We ran PBEsol on Sn on the Ti site (Sn_{Ti}) (site 2 of 2) in zirconium titanium nitride (ZrTiN2) (Cmmm, #65) (12.5% Sn substitution) and found that its N(E) within ~0.4 eV of E_F is 0.386 states/eV per atom. We ran EAM (force field) on intermetallic W4Ni (Fmmm, #69) and found that its cell volume per atom is 15.2 Å3/atom. We ran PBE+D3 on the (11-20) wurtzite AlN surface (film thickness 6.3 Å) (remark: doubtful: it includes the strain energy of another functional's geometry) and found that its surface energy per unit area is 2.71 J/m². When the (110) intermetallic NiCuAl surface (Imm2, #44) (film thickness 10.5 Å) is calculated with PBEsol, the theoretical band gap E_g is 0.00 eV. When Ga2In3PAs4 (R3m, #160) is calculated with PBE, the a-axis lattice constant is 4.224 angstrom, the c lattice constant is 51.76 angstrom, the density is 5.074 g/cm3, the mean nearest-neighbour (NN) spacing is 2.542 angstrom and the closest atom–atom distance is 2.486 angstrom. When the (11-20) PdTeSe surface (P3m1, #156) (film thickness 7.8 Å) is calculated with PBEsol, the vacuum work function is 4.77 eV. We ran PBEsol on CuPt-ordered GaInSb2 and found that its a-axis lattice constant is 4.457 angstrom, its c lattice constant is 21.89 angstrom, its density is 5.661 g/cm3, its mean nearest-neighbour (NN) spacing is 2.690 angstrom and its closest atom–atom distance is 2.645 angstrom. We ran PBEsol on the (001) Cd3SSe2 surface (Immm, #71) (film thickness 11.8 Å) and found that its surface energy per unit area is 0.54 J/m².